Within MACE-MPA-0 (machine-learned potential), In2CO (R-3m) is found to have a ΔHf of -0.04 eV per atom.
SnSi4CGe4 (I-4m2) (+4.5% shear, axes [110] and [001]) was studied in DFT-PBEsol, where its DOS within ~0.2 eV of EF equals 0.205 states/eV per atom, its strain energy equals 7.295 meV atom⁻¹ and its tangential stress equals 2.596 GPa.
Within DFT-r2SCAN, Ba2Zn7Cd (P-4m2) (+2% strain along the [110] axis, no transverse cell relaxation) is found to have a DOS within ~0.2 eV of EF of 0.669 states/eV per atom, a strain energy of 1.230 meV atom⁻¹ and a σ_uniaxial (tensile > 0) of 0.905 GPa.
Pb3MoO6 (C2/m) (ε_biax = -3% in the (001) plane) was studied in DFT-PBEsol, where its me* equals 0.61 m_e.
Pb2Cd2SSe3 (P3m1) was studied in mTASK, where its calculated minimum direct band gap equals 2.791 eV.
Within DFT-r2SCAN, Pd5AuAgIn5 (Cm) is found to have a DOS within ~0.4 eV of EF of 0.366 states/eV per atom.
Within rSCAN, MgHg3S4 (P-43m) is found to have a me* of 0.11 m_e.
C2H5N3O3 (Cc) (under an applied pressure of 4 GPa) was studied in HISS, where its calculated band gap Eg equals 5.23 eV.
TiWO5 (Pmc21) was studied in DFT-r2SCAN, where its me* equals 1.00 m_e.
Within DFT-HSE06, MnFe3Ni12 (P4/mmm) (+1% strain along the [110] axis, no transverse cell relaxation) is found to have a net magnetic moment μ of 1.47 μB per atom.
Within GFN1-xTB (tight binding), SiN2 (Pa-3) (-2.4% biaxial strain in the (001) plane) is found to have an atomic volume of 7.4 Å^3/atom.
Within DFT-PBEsol, MgNi4Zn3 (P4/mmm) (keeping the MgPd4Zn3 lattice) is found to have a C33 of 76.53 GPa, a C44 of 55.43 GPa, a Poisson's ratio (Hill) of 0.242, a longitudinal sound velocity vl (polycrystalline) of 3.973 km s⁻¹, an aggregate shear-wave velocity VS of 2.318 km s⁻¹ and a Debye temperature derived from elastic moduli of 317.0 K.
Zn3CdHg2S6 (P1) was studied in DFT-r2SCAN, where its Hill shear modulus equals 23.73 GPa, its Young's modulus E in the Hill approximation equals 63.75 GPa, its Poisson's ratio (Hill) equals 0.343, its longitudinal sound velocity vl (polycrystalline) equals 4.229 km s⁻¹ and its aggregate shear-wave velocity VS equals 2.065 km s⁻¹.
ZrCo3 (Pm-3m) was studied in DFT-r2SCAN, where its highest spin moment of any atom equals 1.169 Bohr magnetons.
BaGa2In2O7 (R32) was studied in DFT-HSE06, where its atomic volume equals 20.1 Å^3/atom.
Within PET-OMAD-S (machine-learned potential), TaW3 (Immm) (ε_biax = -3% in the (100) plane) is found to have a strain energy of 38.14 meV atom⁻¹ and an average in-plane normal stress (+ tensile, − compressive) of -13.48 GPa.
RbAgBr3 (I4/m) (+2% uniaxial strain along [100]) was studied in DFT-PBEsol, where its c-axis length equals 10.56 Å, its ρ_calc equals 4.785 g/cm3, its mean NN distance equals 2.800 Å, its shortest Rb–X distance (X in the first shell) equals 3.651 Å, its maximum first-shell bond length around rubidium equals 3.862 Å and its average transverse strain equals -0.789 %.
Within PET-OMat-S (machine-learned potential), Mg3La3NiPd2 (P-62m) is found to have an atomic volume of 23.6 Å^3/atom.
CoNiIn6 (P4/mmm) was studied in DFT-PBEsol, where its ΔHf equals 0.05 eV per atom.
Within DFT-PBEsol, Sr2CuSb2O8 (C2/m) (keeping the Sr2CuP2O8 lattice) is found to have a strong optical absorption onset E_onset at 10 μm⁻¹ of 2.760 eV, an optical reflectance for 589 nm light of 17.36 %, a RI at 589 nm of 2.417, an imaginary refractive index (589 nm) of 0.146, a RI at 193 nm of 2.154 and an imaginary refractive index (193 nm) of 0.751.
Within mBEEF, ZrCoGe (P63/mmc) is found to have a DOS within ~0.2 eV of EF of 0.800 states/eV per atom.
Within PET-OMat-S (machine-learned potential), Au5Li (P-62m) (remark: without LO-TO splitting) is found to have an ω_max(Γ) of 272 cm-1.
Within DFT-r2SCAN, B7N3P3As (Imm2) is found to have a ΔHf of -0.28 eV per atom.
Within rSCAN, Hf4MgGaN2 (P-6m2) (remark: doubtful: it includes the strain energy of another functional's geometry) is found to have a ΔHf of -1.14 eV per atom.
Sc4RuCu2Zn (R-3m) was studied in DFT-PBEsol, where its bulk modulus equals 105 GPa.
CrCo4Ga3 (P4/mmm) (under an applied pressure of 4 GPa) was studied in PBEsol+DMFT, where its largest local d moment surviving at long times in the paramagnet equals 1.759 Bohr magnetons and its largest equal-time local magnetic moment of any d shell equals 2.567 Bohr magnetons.
Within DFT-HSE06, RaPb2P2 (P-3m1) is found to have a calculated minimum direct band gap of 1.001 eV.
Within DFT-PBEsol, CoGeO3 (R32) (remark: without LO-TO splitting) is found to have an ω_max(Γ) of 643 cm-1.
Within DFT-PBEsol, CaPd6Bi (Amm2) is found to have a ΔHf of -0.39 eV per atom.
Within MACE-MPA-0 (machine-learned potential), TiZr6Bi (P3) is found to have a bulk modulus of 71 GPa.
Within PET-OMat-S (machine-learned potential), CsRbMnCl4Br2 (I-4m2) is found to have a Hill shear modulus of 4.60 GPa, a Young's modulus E in the Hill approximation of 11.87 GPa, a C11 of 17.61 GPa, a C12 of 5.59 GPa, a C13 of 6.54 GPa and a C33 of 12.86 GPa.
SrCaZnS3 (Cmcm) was studied in DFT-r2SCAN, where its calculated minimum direct band gap equals 2.999 eV.